| formula | symmetry | case | method | remark | result | experiment |
|---|---|---|---|---|---|---|
| In3Ga2AsSb4 | R3m, #160 | - | PET-OMAD-S (machine-learned potential) | - | arithmetic mean of the Voigt and Reuss shear moduli 21.58 GPa; Hill-averaged Young's modulus 55.65 GPa; single-crystal elastic constant C11 74.49 GPa; single-crystal elastic constant C12 28.79 GPa; single-crystal elastic constant C13 25.62 GPa; single-crystal elastic constant C33 88.26 GPa | - |
| Si5CGe4(11-20) slab | R3m, #160 | 5.6 Å film | DFT-LDA | - | density of states within about 0.2 eV of the Fermi energy 0.323 states/eV per atom | - |
| B20 NiSi | P213 | (001) surface, 4.5 Å film | DFT-LDA | - | work function 4.86 eV | NiSi (Pnma): work function 4.84 eV |
| CuSnO2 | P4mm, #99 | free-standing 2D crystal, 3 layers | DFT-LDA | doubtful | density of states within about 0.2 eV of the Fermi energy 0.338 states/eV per atom | - |